amorphous SiO₂ with a surface OH density of 4.1 nm⁻², band of the symmetric N-C stretch of CH3 bonded to N (mixed with the Si-O stretch of OH bonded to Si; Si-N stretch of N bonded to two C and Si; the lower in wavenumber of 2 such; one mode per cell) at the reacting site after the step O-H* + SiMe2(NMe2)2 → O-SiMe(NMe2)2* + CH4, A_cell = 1.5 nm² by r2SCAN+rVV10 (remark: such values missed their lab check in r2SCAN+rVV10; one small patch, and a learned potential made the glass; the product may have lower forms) → ν̃_harm 963 cm⁻¹
baddeleyite-type HfO₂, titanium-sulfur pair (Ti_Hf–S_O), charge +4, at a 3-fold site of O, C1 symmetry, local vibrational mode: the 2nd highest of 2, mainly a stretch of O-S by r²SCAN (remark: its lab check passed, but had no case like this; may lie within the host's longitudinal optical band) → ν_harm 859 cm⁻¹, harmonic frequency with ³⁴S substituted for the defect's ³²S 853 cm⁻¹, harmonic vibrational frequency with ¹⁸O substituted for ¹⁶O at an O site 1.60 Å from the defect S atom 831 cm⁻¹